Calculated properties

## hexagonal CoNbB (P6̄2m)
r²SCAN results
unscreened plasma frequency: 2.52 eV
rms electron group velocity at E_F: 2.84 ×10⁵ m/s
ρ·λ: 22.8 ×10⁻¹⁶ Ω m²
smallest intraband plasma frequency: 1.64 eV
maximum plasma frequency: 3.70 eV
resistivity–mean free path product along the best axis: 10.6 ×10⁻¹⁶ Ω m²

## monoclinic C₁₃H₉BrF₅N (Pc)
r²SCAN+rVV10 results
hole mass parallel to the c-axis: 17 m0
effective hole mass parallel to b: 22 m0

## sanguite (CuKCl₃)
r²SCAN+rVV10 results
calculated band gap: 1.27 eV

## rhombohedral SnNiLa₂O₆ (R3̄)
r²SCAN+U results
O quadrupolar coupling magnitude: 3.42 MHz
highest NQR transition frequency for O: 1.01 MHz